DFT results

At the BLYP level, orthorhombic VLaSrO4 [#63] (remark: doubtful: it includes the strain energy of another functional's geometry) shows an energy of formation of -3.12 eV per atom.